DFT results

Mg on Al's site next to Sc on Al's site in wurtzite AlN [P63mc] (charge 0, spin 1/2, about Cs symmetry, nucleus: Al with 4 N at 1.87 to 1.90 Å, 1.9 Å from the atom with the most spin) was studied in PBEsol on HSE06 geometries, where its ²⁷Al nuclear quadrupole coupling constant (NQCC) equals 4.80 MHz and its net unpaired spin inside the atomic Voronoi polyhedron equals -0.002 electrons. Within HSE06, Mo on Al's site in α-Al2O3 [R-3c] (charge +2, spin 1/2, about C1 symmetry, nucleus: Al with 6 O at 1.85 to 1.98 Å, 3.57 Å from the atom with the most spin) is found to have a ²⁷Al nuclear quadrupole coupling constant (NQCC) of -1.73 MHz, an asymmetry parameter of the electric-field-gradient (EFG) tensor of 0.52, a net unpaired spin inside the atomic Voronoi polyhedron of 0.003 electrons, a s-projected spin magnetization within the atom's PAW sphere of 0.001 electrons, a site-projected net spin of p character (PAW sphere) of 0.001 electrons and an integrated d spin density inside the atomic PAW sphere of 0.001 electrons. Within r2SCAN on HSE06 geometries, the Al–B complex (Al_Si–B_Si) in 4H-SiC (4H polytype, charge -1, spin 1/2, on the hexagonal site of Si and the quasi-cubic site of Si, about Cs symmetry, nucleus: Al with 4 C at 1.97 to 2.02 Å, part of the defect, 3.13 Å from the atom with the most spin) is found to have a ²⁷Al nuclear quadrupole coupling constant (NQCC) of -3.22 MHz and a net unpaired spin inside the atomic Voronoi polyhedron of 0.007 electrons.